First-principles data

- C13H21NO2 (P-1): r²SCAN+rVV10 elastic constant (C45) 5.0 GPa, elastic constant (C46) 1.0 GPa, elastic constant (C56) 2.7 GPa